Ba2PF [C2/c] / r²SCAN / net magnetic moment 0.00 μB/atom
Y2MoN3 (yttrium molybdenum nitride) [C2/m] / r²SCAN / formation energy -1.43 eV/atom
tetragonal SrCuO2 / HSE06 / formation energy -1.77 eV/atom
Be3Sb2P4 [P-1] / r2SCAN+rVV10 / density 3.74 g/cm³ / energy above competing phases 55 meV/atom / cohesive energy 3.73 eV/atom
Li2GeS3 [Cmc21] / r²SCAN / calculated band gap 2.82 eV
Ag2OF [Pbam] / r²SCAN / volume 14.0 Å³/atom
Li2GaGe [P-3m1] / GGA-PBEsol / volume 16.3 Å³/atom
YNb3C3 (yttrium niobium carbide) [P1] / GGA-PBEsol / density 7.10 g/cm³ / states at Fermi level 0.29 per eV per atom